Calculated properties

MgTiIrZn [F-43m]
functional: DFT-HSE06
mean atomic volume: 15.1 Å³/atom

Mo2Ru [Fd-3m]
functional: DFT-HSE06
mean atomic volume: 15.2 Å³/atom

WAl [Pm-3m]
functional: AM05
mean atomic volume: 14.8 Å³/atom

Sc2InN3 [P-3m1], -2.4% biaxial strain in the (0001) plane
functional: DFT-PBEsol
mean atomic volume: 11.2 Å³/atom

Cu2Ge3S2Se3 [R3m], at 0.5 GPa
functional: DFT-HSE06
mean atomic volume: 18.6 Å³/atom

CaLiYIn [F-43m]
functional: DFT-PBEsol
mean atomic volume: 26.1 Å³/atom

CdMgS2 [Pmn21]
functional: r2SCAN+D3(BJ)-ATM
mean atomic volume: 23.7 Å³/atom

Ta2CrMn [P4/mmm]
functional: BEEF-vdW
mean atomic volume: 14.7 Å³/atom

NiIn2 [Fm-3m], -1% biaxial strain in the (001) plane
functional: vdW-DF3-opt1
mean atomic volume: 19.0 Å³/atom

MgGe2 [R-3m]
functional: PET-OMAD-S (machine-learned potential)
mean atomic volume: 20.5 Å³/atom

ZrSe [P4/nmm]
functional: GFN1-xTB (tight binding)
remark: doubtful: it relaxed to a cell whose proportions differ from the given one's by over 8%
mean atomic volume: 22.3 Å³/atom

MnGaGe [P4/nmm], -0.8% uniaxial strain along [100]
functional: DFT-HSE06
mean atomic volume: 17.2 Å³/atom

Sc3ZnC [Pm-3m]
functional: DFT-r2SCAN
mean atomic volume: 18.2 Å³/atom

W5MoN6 [P-6m2]
functional: MACE-MPA-0 (machine-learned potential)
mean atomic volume: 9.9 Å³/atom

TaW3 [P4/mmm]
functional: r2SCAN+rVV10
mean atomic volume: 16.3 Å³/atom

Rh3Si2 [C2/m]
functional: DFT-r2SCAN
mean atomic volume: 13.8 Å³/atom